DFT results

Q: What does rev-vdW-DF2 give for CCHCHCCCO on the (211) surface of rhodium?
A: The d_min(C–Rh), adsorbate C to surface Rh is 1.95 Å, the d_min(O–Rh), adsorbate O to surface Rh is 2.17 Å, the maximum C-C bond length within the adsorbate is 1.46 Å, the max. C-H bond length (adsorbate) is 1.10 Å and the d(C–O) in the adsorbate is 1.26 Å.